Calculated properties

## CsRbW4O12 (cesium rubidium tungsten oxide) (space group F-43m, No. 216)
LDA results
remark: doubtful: the cell and its end members may not have kept one structure
energy of mixing from CsW2O6 and RbW2O6 in the Fd-3m structure: 0.084 meV/atom